Computed values

## TaNb3AsP3 [C2]
PBEsol results
formation energy: -0.99 eV atom⁻¹

## rhombohedral AlPd₂Sc₄ [R3̄m]
MS-B86bl results
formation energy: -0.61 eV atom⁻¹

## orthorhombic Al₂ZnCu₂ [Pmmn]
HSE06 results
remark: doubtful: it includes the strain energy of another functional's geometry
formation energy: -0.15 eV atom⁻¹

## monoclinic ScSbSe₂Te [Cm]
r2SCAN+D3(BJ) results
formation energy: -1.03 eV atom⁻¹

## monoclinic AgCNS
HSE06 results
formation energy: 0.20 eV atom⁻¹
observed: formation enthalpy 21 kcal/mol, or 0.228 eV/atom (thiocyanate, 298 K)

## cubic AlFeRuTa [F4̄3m]
PET-OMat-S+D3(BJ) (machine-learned potential) results
formation energy: -0.59 eV atom⁻¹

## tetragonal Zn₂Pd₁₂NbTa [I4/mmm]
HSE06 results
formation energy: -0.61 eV atom⁻¹

## tetragonal In₆Ir₄Ba [I4̄2m]
r²SCAN results
formation energy: -0.30 eV atom⁻¹